DFT results

tetragonal Sc3MgS4 (space group I4/mmm, tetragonal) was studied in DFT-r2SCAN, where its elastic constant (C11) equals 225 GPa, its elastic constant (C12) equals 40.4 GPa, its elastic constant (C13) equals 32.2 GPa, its elastic constant (C33) equals 233 GPa, its elastic constant (C44) equals 44.4 GPa and its elastic constant (C66) equals 44.3 GPa. triclinic C12H11NO3 (space group P-1, triclinic) was studied in r2SCAN+rVV10, where its elastic constant (C11) equals 14.8 GPa, its elastic constant (C12) equals 6.6 GPa, its elastic constant (C13) equals 8.6 GPa, its elastic constant (C22) equals 34.4 GPa, its elastic constant (C23) equals 10.3 GPa and its elastic constant (C33) equals 20.4 GPa. tetragonal Zn3Ni12W (space group P4/mmm, tetragonal) was studied in DFT-r2SCAN, where its elastic constant (C11) equals 285 GPa, its elastic constant (C12) equals 173 GPa, its elastic constant (C13) equals 174 GPa, its elastic constant (C33) equals 270 GPa, its elastic constant (C44) equals 138 GPa and its elastic constant (C66) equals 134 GPa. Within r2SCAN+rVV10, monoclinic Sn2Cd2Sb3P (space group C2, monoclinic) is found to have an elastic constant (C46) of -0.1 GPa. Within DFT-r2SCAN, rhombohedral Fe8Zr3Sc (space group R3m, rhombohedral) is found to have an elastic constant (C11) of 248 GPa, an elastic constant (C12) of 78.7 GPa, an elastic constant (C13) of 72.0 GPa, an elastic constant (C33) of 255 GPa, an elastic constant (C44) of 76.3 GPa and an elastic constant (C14) of -11.1 GPa. orthorhombic CrSc2B6 (space group Pbam, orthorhombic) was studied in DFT-r2SCAN, where its elastic constant (C11) equals 548 GPa, its elastic constant (C12) equals 73.0 GPa, its elastic constant (C13) equals 65.0 GPa, its elastic constant (C22) equals 534 GPa, its elastic constant (C23) equals 66.7 GPa and its elastic constant (C33) equals 410 GPa. Within DFT-r2SCAN, orthorhombic Al6Ru5Mg (space group Immm, orthorhombic) is found to have an elastic constant (C11) of 352 GPa, an elastic constant (C12) of 104 GPa, an elastic constant (C13) of 97.3 GPa, an elastic constant (C22) of 300 GPa, an elastic constant (C23) of 144 GPa and an elastic constant (C33) of 332 GPa. Within DFT-r2SCAN, triclinic Ag2SrSiSeS3 (space group P1, triclinic) is found to have an elastic constant (C44) of 17.0 GPa, an elastic constant (C55) of 14.3 GPa, an elastic constant (C66) of 22.6 GPa, an elastic constant (C14) of -0.1 GPa, an elastic constant (C15) of -1.6 GPa and an elastic constant (C16) of 8.1 GPa. monoclinic nickel metaphosphate (space group C2/c, monoclinic) was studied in r2SCAN+U, where its elastic constant (C44) equals 74.3 GPa, its elastic constant (C55) equals 46.8 GPa, its elastic constant (C66) equals 50.0 GPa, its elastic constant (C15) equals 3.7 GPa, its elastic constant (C25) equals -4.5 GPa and its elastic constant (C35) equals 1.8 GPa. Sr2AgCuF8 (space group P-1) was studied in DFT-r2SCAN, where its elastic constant (C45) equals -7.5 GPa, its elastic constant (C46) equals 1.3 GPa and its elastic constant (C56) equals -7.9 GPa. Within DFT-r2SCAN, orthorhombic Mg2Sc2Y (space group Cmcm, orthorhombic) is found to have an elastic constant (C44) of 5.3 GPa, an elastic constant (C55) of 45.8 GPa and an elastic constant (C66) of 45.1 GPa. monoclinic tungsten pentafluoride (space group C2/c, monoclinic) was studied in r2SCAN+U+rVV10, where its elastic constant (C46) equals 0.7 GPa.